Computed values

When Cd6SnSSe6 [No. 160] is calculated with DFT (LDA) (remark: doubtful: it includes the strain energy of another functional's geometry), the heat of formation is -0.5 eV/atom. When CoNiB2 [No. 26] is calculated with AM05 (remark: doubtful: it includes the strain energy of another functional's geometry), the heat of formation is -0.4 eV/atom. We ran PET-OMat-S (machine-learned potential) on YAuSnS3 [Cmcm] and found that its heat of formation is -1.0 eV/atom. We ran DFT-PBEsol on CuNi3Sn3 [No. 8] and found that its heat of formation is -0.1 eV/atom. We ran MS-B86bl on CeLi2Au3 [No. 123] and found that its heat of formation is -0.6 eV/atom. When In3P2As [I-4m2] is calculated with DFT-r2SCAN, the heat of formation is -0.4 eV/atom. When La2Bi4O8BrCl [No. 139] is calculated with MACE-MPA-0 (machine-learned potential), the heat of formation is -2.1 eV/atom. We ran vdW-DF-cx on SnSc2Te4 [No. 166] and found that its heat of formation is -0.4 eV/atom. When MgPd5Hg2 [I4/mmm] is calculated with DFT-HSE06, the heat of formation is -0.5 eV/atom. When Zr4IrRhCo2 [No. 38] is calculated with DFT-PBEsol, the heat of formation is -0.6 eV/atom. We ran DFT-HSE06 on Sc3Au2Zn4 [C2/m] and found that its heat of formation is -0.6 eV/atom. When Pd2CuSn [No. 225] is calculated with SevenNet-0 (machine-learned potential), the heat of formation is -0.4 eV/atom. We ran DFT-PBEsol on UV2 [No. 227] and found that its heat of formation is 0.2 eV/atom. When UCu2Si2 [No. 129] is calculated with PET-OMat-S (machine-learned potential), the heat of formation is -0.2 eV/atom. When Y4PtTe3 [No. 65] is calculated with DFT-PBEsol, the heat of formation is -1.3 eV/atom. We ran DFT-HSE06 on WTlCl6 [F-43m] (remark: doubtful: it includes the strain energy of another functional's geometry) and found that its heat of formation is -0.9 eV/atom.